{"formula": "trigonal N6TaTi2Zr3", "sg": "P-3m1, No. 164", "xc": "r²SCAN+SOC", "density of states within about 0.4 eV of the Fermi energy [states/eV per atom]": 0.383}